tetragonal lutetium cadmium sulfide Lu2CdS4 (I41/amd, #141), Hf_Lu, substitution level 1/8; DFT (PBEsol) (remark: doubtful); total magnetization of the cell: 0.285 μB; largest local spin magnetic moment μ_spin: 0.071 μB
wurtzite zinc sulfide (P63mc, #186), P_S, substitution level 1/18; RPBE (remark: doubtful: the moment doesn't fit the electron count, so bands are partly filled on this k-mesh); total magnetization of the cell: 0.808 μB; largest local spin magnetic moment μ_spin: 0.125 μB
tetragonal mercury aluminum selenide HgAl2Se4 (I41/amd, #141), Hg_Al^×, periodic cell with 28 atoms; DFT (PBE) (remark: doubtful); total magnetization of the cell: 0.448 μB; largest local spin magnetic moment μ_spin: 0.062 μB
triclinic SiGe2N4 (P1, #1), In_Ge (site 6 of 8), substitution level 1/8; DFT (PBE); total magnetization of the cell: 0.999 μB; largest local spin magnetic moment μ_spin: 0.129 μB
tetragonal indium gallium aluminum phosphide In3GaAl2P6 (P-4m2, #115), V_P^× (site 3 of 3), periodic cell with 24 atoms; DFT (PBE) (remark: doubtful); total magnetization of the cell: 0.113 μB; largest local spin magnetic moment μ_spin: 0.007 μB
rhombohedral vanadium monoxide (VO) (R-3m, #166), Ti_V, substitution level 1/16; DFT (PBE); total magnetization of the cell: 1 μB; largest local spin magnetic moment μ_spin: 1.812 μB
trigonal Mo2S2SeTe (P3m1, #156), P_Te, substitution level 1/4; DFT (LDA) (remark: doubtful); total magnetization of the cell: 0.000 μB; largest local spin magnetic moment μ_spin: 0.000 μB
willemite-II silicon nitride, Al_Si, substitution level 1/12; DFT (r2SCAN); total magnetization of the cell: 1 μB; largest local spin magnetic moment μ_spin: 0.038 μB
hexagonal tungsten molybdenum selenide WMoSe4 (P-6m2, #187), Cl_Se (next to 3 Mo), 6.25% Cl substitution; DFT (PBE) (remark: doubtful); total magnetization of the cell: 0.118 μB; largest local spin magnetic moment μ_spin: 0.041 μB
Sc3AlIn2N6 (P31m), neutral N interstitial, 36-atom cell; r2SCAN+D3(BJ); total magnetization of the cell: 1 μB; largest local spin magnetic moment μ_spin: 0.221 μB
rhombohedral strontium lanthanum ruthenium oxide Sr2LaRuO6 (R-3, #148), V_Sr^×, periodic cell with 30 atoms; DFT (PBEsol) (remark: not the ground state); total magnetization of the cell: 7 μB; largest local spin magnetic moment μ_spin: 1.295 μB
orthorhombic magnesium zinc oxide Mg3Zn5O8 (Amm2, #38), Ni_Zn (site 1 of 3), 20% Ni substitution; PBE+U; total magnetization of the cell: 2 μB; largest local spin magnetic moment μ_spin: 1.790 μB
BeZnO2 (P3m1), Bi substituting for Zn (site 1 of 3), 1 in 12; DFT (PBE) (remark: doubtful); total magnetization of the cell: 0.116 μB; largest local spin magnetic moment μ_spin: 0.020 μB
tetragonal NaAg2SbS4 (I-42m, #121), Na_Sb^×, periodic cell with 32 atoms; DFT (PBE) (remark: doubtful); total magnetization of the cell: 4 μB; largest local spin magnetic moment μ_spin: 0.310 μB
Sr2ZnMoO6 (I4/m), neutral O vacancy (6-fold site), 30-atom cell; r2SCAN+D3(BJ)-ATM; total magnetization of the cell: 2 μB; largest local spin magnetic moment μ_spin: 0.474 μB
trigonal HgSb2O6 (P-31m, #162), Si_Sb, substitution level 1/6; PBE+D4 (remark: doubtful); total magnetization of the cell: 0.000 μB; largest local spin magnetic moment μ_spin: 0.000 μB
tetragonal PbTiO3 (P4mm), N substituting for O (1-fold site), 8.33% N; PBE+U (remark: doubtful); total magnetization of the cell: 0.136 μB; largest local spin magnetic moment μ_spin: 0.080 μB
24R-SiC (R3m), N substituting for C (site 5 of 8), 4.17% N; DFT (PBEsol) (remark: doubtful); total magnetization of the cell: 0.249 μB; largest local spin magnetic moment μ_spin: 0.009 μB
GaAlAsSb (P3m1), O substituting for As (next to 4 Al), 25% O; DFT (PBE) (remark: doubtful); total magnetization of the cell: 0.325 μB; largest local spin magnetic moment μ_spin: 0.041 μB
CuAlCr4S8 (I-4m2), neutral Cu-on-S antisite (next to 1 Al and 3 Cr), 28-atom cell; DFT (PBE) (remark: doubtful: the moment doesn't fit the electron count, so bands are partly filled on this k-mesh); total magnetization of the cell: 23.44 μB; largest local spin magnetic moment μ_spin: 2.669 μB
marcasite-type ruthenium diantimonide (Pnnm, #58), Fe_Ru, 12.5% Fe-doped, under -2.4% (001) epitaxial strain; mBJ; total magnetization of the cell: 2 μB; largest local spin magnetic moment μ_spin: 1.877 μB
Al2SiO5 (Pnnm), neutral Al vacancy (6-fold site), 32-atom cell; DFT (PBE); total magnetization of the cell: 3 μB; largest local spin magnetic moment μ_spin: 0.639 μB
xenotime yttrium phosphate (I41/amd, #141), V_P^×, periodic cell with 36 atoms; DFT (PBEsol); total magnetization of the cell: 5 μB; largest local spin magnetic moment μ_spin: 1.198 μB
rhombohedral Mg2TiGeO6 (R3, #146), F_O (site 2 of 2), substitution level 1/24; DFT (PBE); total magnetization of the cell: 0.999 μB; largest local spin magnetic moment μ_spin: 0.336 μB